DFT results

r2SCAN+rVV10 predicts that tetragonal La<sub>2</sub>SnSi<sub>2</sub> in P4/mbm has a shear modulus G of 31 GPa and a Young's modulus of 81 GPa. DFT-r2SCAN gives orthorhombic La<sub>2</sub>Pt<sub>4</sub>Ga<sub>3</sub> in Cmce a shear modulus G of 30 GPa and a Young's modulus of 83 GPa.